Simulation summary

Within RPBE+D3, a neutral vacant nitrogen site (Va_N) in zinc-blende GaN in F-43m (32-site supercell, μ_Ga at the Ga-rich limit) (remark: doubtful: it includes the strain energy of another functional's geometry) is found to have a defect formation energy of 2.7 eV.
Within MACE-MPA-0 (machine-learned potential), a neutral vacant gallium site (Va_Ga) in Al1 As1 Ga1 N1 in R3m (28-atom supercell, referenced to the pure elements) is found to have a defect formation energy of 1.6 eV.
A neutral vacant gallium site (Va_Ga) in ordered Ga0.25In0.75Sb in Amm2 (32-atom supercell, referenced to the pure elements) was studied in PET-OMAD-S+D3(BJ) (machine-learned potential), where its defect formation energy equals 1.9 eV.
A neutral As vacancy in B2AsSb in R3m (28-atom cell, from the pure elements) was studied in DFT (LDA) (remark: doubtful: it includes the strain energy of another functional's geometry), where its defect formation energy equals 5.8 eV.
Within DFT-r2SCAN, a neutral vacant boron site (Va_B) in schiavinatoite (BNbO4) (36-atom supercell, referenced to the pure elements) (remark: doubtful: it includes the strain energy of another functional's geometry) is found to have a defect formation energy of 11.7 eV.
Within DFT-PBEsol, a neutral vacant rhenium site (Va_Re) in hexagonal ReB2 (24-site supercell, μ_Re at the Re-rich limit) is found to have a defect formation energy of 6.1 eV.
Within DFT-PBEsol, a neutral nitrogen-on-carbon antisite (N_C) in C1 Hf1 N1 Zr1 in R3m (28-atom supercell, referenced to the pure elements) is found to have a defect formation energy of -2.0 eV.
A neutral tin-on-magnesium antisite (Sn_Mg) in a sheet of Mg1 Sn1 Te4 Ti1 (28-atom supercell, referenced to the pure elements) was studied in SevenNet-0 (machine-learned potential), where its defect formation energy equals 0.5 eV.
Within SevenNet-0 (machine-learned potential), a neutral W-on-Nb antisite in NbWC2 in P-6m2 (32-atom cell, from the pure elements) is found to have a defect formation energy of 0.5 eV.
A neutral vacant sulfur site (Va_S) (next to 3 Hf) in Hf1 Nb1 S4 in P-3m1 (24-atom supercell, referenced to the pure elements) was studied in DFT-r2SCAN (remark: doubtful: it includes the strain energy of another functional's geometry), where its defect formation energy equals 3.9 eV.
A neutral Pb-on-Te antisite (next to 6 Pb) in Pb3CdTe4 in R-3m (32-atom cell, from the pure elements) was studied in PET-OMat-S (machine-learned potential), where its defect formation energy equals 2.1 eV.
A neutral nickel-on-cobalt antisite (Ni_Co) in Co1 Hf1 Ni1 Si2 in I-4m2 (25-atom supercell, referenced to the pure elements) was studied in PET-OMat-S (machine-learned potential), where its defect formation energy equals -0.1 eV.
A neutral gallium-on-arsenic antisite (Ga_As) in zinc-blende GaAs in F-43m (32-site supercell, μ_As at the As-rich limit) was studied in PET-OMat-S (machine-learned potential), where its defect formation energy equals 2.5 eV.
Neutral hydrogen at an interstitial site (H_i) in Ge1 Hf5 N8 in I-4 (28-atom supercell, referenced to the pure elements) was studied in DFT (LDA) (remark: doubtful: it includes the strain energy of another functional's geometry), where its defect formation energy equals 0.2 eV.
Within DFT-PBE, a neutral O vacancy (site 2 of 4) in MnFeV2O7 in C2 (33-atom cell, from the pure elements) is found to have a defect formation energy of 4.3 eV.
Within DFT (LDA), a neutral vacant hafnium site (Va_Hf) in Cl4 Hf1 in P-1 (30-site supercell, μ_Cl at the Cl-rich limit) (remark: doubtful: it includes the strain energy of another functional's geometry) is found to have a defect formation energy of -0.6 eV.
Within PBE+D3(BJ), a neutral titanium-on-hafnium antisite (Ti_Hf) in Hf1 S2 Se2 Ti1 in P2/m (24-atom supercell, referenced to the pure elements) is found to have a defect formation energy of 0.8 eV.
Within DFT-PBEsol, neutral lithium at an interstitial site (Li_i) in Ge1 Si2 in Cm (36-site supercell, μ_Ge at the Ge-rich limit) (remark: doubtful) is found to have a defect formation energy of 0.0 eV.
A neutral Li-on-Nb antisite in Li2NbBiO6 in R3 (40-atom cell, from the pure elements) was studied in MACE-MPA-0 (machine-learned potential), where its defect formation energy equals 10.1 eV.
Within DFT-PBE, a neutral Ir vacancy in CaIrO3 in Cmcm (30-atom cell, from the pure elements) (remark: doubtful) is found to have a defect formation energy of 2.2 eV.
Within DFT-r2SCAN, a neutral Al-on-Ga antisite in Al2InGaO6 in R3 (40-atom cell, from the pure elements) is found to have a defect formation energy of -2.9 eV.
Within MACE-MPA-0 (machine-learned potential), a neutral vacant niobium site (Va_Nb) in ordered Ta0.5Nb0.5N in Pmm2 (32-atom supercell, referenced to the pure elements) is found to have a defect formation energy of 2.2 eV.
A neutral vacant hydrogen site (Va_H) in β-H2NiO2 (45-atom supercell, referenced to the pure elements) was studied in r2SCAN+rVV10, where its defect formation energy equals 1.7 eV.
A neutral O interstitial in HfTiB2 in P21/m (32-atom cell, from the pure elements) was studied in SevenNet-l3i5 (machine-learned potential), where its defect formation energy equals -3.0 eV.